Calculated properties

HSE06 gives HgMnSSe [Cm] (remark: not the ground state) an average nearest-neighbor distance around Mn (CN = 4) of 2.514 Å.